At the TASK level, As at the Ga site near the cation-terminated In0.5Ga0.5As(001) interface with Al2O3 on top (9.3 Å into the In0.5Ga0.5As from interface 2, the lower cation-terminated (001) face of In0.5Ga0.5As against Al2O3) (remark: one site in one model; the same calculation in HSE06 missed its lab check) shows a (+2/+1) charge transition level above the VBM of In0.5Ga0.5As of 0.07 eV and a (+1/0) charge transition level above the VBM of In0.5Ga0.5As of 0.42 eV. According to r2SCAN meta-GGA, an As vacancy near the interface of pseudomorphic In0.5Ga0.5As on InP(001) (9.6 Å into the In0.5Ga0.5As from interface 2, at a site bonded to 2 Ga + 2 In) (remark: one site in one model; one charge is only metastable; the same calculation in HSE06 missed its lab check) has a (+3/+1) charge transition level above the VBM of In0.5Ga0.5As of -0.50 eV and a (+1/0) charge transition level above the VBM of In0.5Ga0.5As of 0.51 eV.